DFT results

## the reaction Co(Me-amd)2* → Co(CH3NC(CH3)NCH2)(Me-amd)* + H* on Co/Si-terminated CoSi(100) precovered with 2.6 Me-amd per nm², 1.56 nm² cell, Me-amd: N,N'-dimethylacetamidinate
rev-vdW-DF2 results
remark: this method missed its lab check on clean surfaces' barriers; the surface itself rearranges; the layer rearranges into a higher form than its reference, and a lower one may exist; any barrier to entering the layer is left out
TS energy vs. gas-phase reactant: -0.44 eV

## cubic TaN(100), initially unterminated, after 2.6 N/nm² were exchanged for 3 F each, reaction N(surface) + 3 HF(g) → 3 F(surface) + NH3(g), periodic surface cell, 0.77 nm² in area
r²SCAN+rVV10 results
remark: not checked against measurements; r2SCAN+rVV10's magnetism here may be an artefact; the starting surface has a lower form
avg. reaction energy, initial coverage 1.3 nm⁻², final coverage as stated: -4.99 eV

## silicon carbide (#186), interstitial boron at the basal 90° Shockley partial with an carbon core, 4H polytype, Burgers vector 1/3⟨1-100⟩, line along ⟨11-20⟩, glide plane (0001), core structure: glide set, with the single-period reconstruction, one defect per 12.3 Å of line
HSE06 on r²SCAN geometries results
remark: the same calculation in r2SCAN missed its lab check in Si; the clean core has a lower form, which was corrected for
binding energy to the dislocation (positive = attractive) for a mid-gap Fermi level, charge state -1 at the core and +1 in the bulk: 4.77 eV
defect–dislocation interaction energy at defect charge q = +1, with attraction counted as positive: 4.71 eV
defect–dislocation interaction energy at defect charge q = -1, with attraction counted as positive: 6.86 eV

## Mg3CdTe4 (P-43m), Ga on Mg's site, an ordered alloy
DD-RSH-CAM results
remark: a charge may not be stable; this method missed its lab check on levels
emission bandwidth at 300 K for hole capture by a center of charge 0: 0.39 eV

## amorphous In-Ga-Zn oxide (In:Ga:Zn = 2:3:1), Ga atom (bonded to 5 O; 2.39 Å from the defect) at interstitial H (charge +1; as a hydroxyl; nearest metals Ga at 2.4 Å, Ga at 2.5 Å, Ga at 2.9 Å, Ga at 2.9 Å and In at 3.4 Å)
HSE06 on r²SCAN geometries results
remark: such values missed their lab check; a learned potential made the glass
⁷¹Ga NMR quadrupolar coupling parameter C_Q: 25.5 MHz

## gas-phase protolysis Ti(CH3)2Cp2 + HI → Ti(CH3)2CpI + CpH
ωB97M-V//ωB97X-D3(BJ) results
remark: this method missed its lab check on activation energies
TS enthalpy at 298 K relative to separated reactants (singlet pathway, step 2 of 2): 113.7 kJ/mol

## amorphous In-Ga mixed oxide with a molar In-to-Ga ratio of 1:5, O atom (bonded to 1 In and 2 Ga; 3.02 Å from the defect) at an O vacancy holding one H (charge -1; as H on metal; the missing O was bonded to 1 In and 2 Ga; nearest metals Ga at 1.3 Å, Ga at 2.0 Å, In at 2.2 Å, Ga at 3.5 Å and Ga at 3.6 Å)
LAK on r²SCAN geometries results
remark: such values missed their lab check; a learned potential made the glass; metals trap two of the electrons, and in HSE06 such forms are almost never as stable as charge +1
¹⁷O quadrupole coupling C_Q (eQV_zz/h): 3.44 MHz

## aqueous [Sc(C6H5O2)(H2O)6]²⁺, pentagonal bipyramidal, singlet, ligand bound by 1 phenolic O, protonated at phenolic O; ligand, in any protonation state: catecholate
B3LYP-D4/C-PCM with no outer waters results
maximum harmonic frequency ω_max: 3835 cm^-1